| Formula | Symmetry | Theory | Result | observed |
|---|---|---|---|---|
| YAgSe | Pnma, orthorhombic | r2SCAN+rVV10 | calculated density 6.48 g/cm3; ΔE vs. competing phases 248 meV/atom; cohesive energy per atom 4.54 eV/atom; DOS(EF) 0.03 per eV per atom | - |
| CdAl2SiP4 | Cmc21 | DFT (r2SCAN) | calculated density 3.16 g/cm3; ΔE vs. competing phases 39 meV/atom; cohesive energy per atom 3.79 eV/atom | - |
| ScZr5ZnSb | Immm, orthorhombic | DFT (r2SCAN) | calculated density 6.72 g/cm3; ΔE vs. competing phases 85 meV/atom; cohesive energy per atom 4.89 eV/atom; DOS(EF) 0.72 per eV per atom | - |
| CsLaTe2 | C2/m, monoclinic | r2SCAN+rVV10 | calculated density 5.14 g/cm3; ΔE vs. competing phases 48 meV/atom; cohesive energy per atom 4.21 eV/atom | - |
| Ag8C31N24S | P1 | r2SCAN+D4 | calculated density 2.76 g/cm3; ΔE vs. competing phases 537 meV/atom | - |
| La2CoN2 | I4/mmm, tetragonal | DFT (r2SCAN) | calculated density 7.03 g/cm3; ΔE vs. competing phases 57 meV/atom; cohesive energy per atom 5.60 eV/atom; DOS(EF) 0.34 per eV per atom | - |
| MoO3 | Fdd2, orthorhombic | DFT (r2SCAN) | calculated density 3.96 g/cm3; ΔE vs. competing phases 91 meV/atom; cohesive energy per atom 5.52 eV/atom | MoO3 (Pnma): density = 4.696 g/cm³ (299 K); MoO3 (orthorhombic, Pnma): cohesive energy = 2136 kJ/mol (atomization energy at 0 K) |
| GdTiNbO6 | P21/c, monoclinic | DFT (r2SCAN) | calculated density 5.55 g/cm3; ΔE vs. competing phases 23 meV/atom; cohesive energy per atom 6.94 eV/atom | - |
| KPt4 | R-3m, rhombohedral | DFT (r2SCAN) | calculated density 14.49 g/cm3; cohesive energy per atom 4.86 eV/atom; DOS(EF) 0.65 per eV per atom | - |
| Cs8(SH)4(SeH)3F | Pm, monoclinic | r2SCAN+rVV10 | calculated density 3.88 g/cm3; ΔE vs. competing phases 30 meV/atom; cohesive energy per atom 2.99 eV/atom | - |
| Hf7Rh2B10 | Cmmm, orthorhombic | DFT (r2SCAN) | calculated density 11.96 g/cm3; ΔE vs. competing phases 25 meV/atom; cohesive energy per atom 7.19 eV/atom; DOS(EF) 0.22 per eV per atom | - |
| Sr3In8SiI32 | C2/m, monoclinic | optB86b-vdW | calculated density 4.56 g/cm3; ΔE vs. competing phases 48 meV/atom | - |